DFT results

Crystal & Symmetry & Method & Result \\
\hline
Ta2CrPt9 & P4/mmm & r²SCAN & magnitude of e²qQ/h at the Cr site 8.93 MHz; Cr NQR frequency ν_NQR (highest line) 4.47 MHz \\
NaLi3MnH6 & R-3m, no. 166 & r²SCAN & magnitude of e²qQ/h at the Li site 0.331 MHz; Li NQR frequency ν_NQR (highest line) 0.170 MHz; manganese electric field gradient (Vzz) 7.89 ×10²¹ V/m²; asymmetry parameter of the electric field gradient at Mn 0.00; magnitude of e²qQ/h at the Mn site 63.0 MHz; Mn NQR frequency ν_NQR (highest line) 18.9 MHz \\
Rb2In7Bi & P-4m2 & r²SCAN & magnitude of e²qQ/h at the Bi site 410 MHz; Bi NQR frequency ν_NQR (highest line) 68.4 MHz \\
La2NiRhO6 & C2/m, no. 12 & r2SCAN+U & magnitude of e²qQ/h at the Ni site 0.907 MHz; Ni NQR frequency ν_NQR (highest line) 0.466 MHz; rhodium electric field gradient (Vzz) -17.0 ×10²¹ V/m²; asymmetry parameter of the electric field gradient at Rh 0.02 \\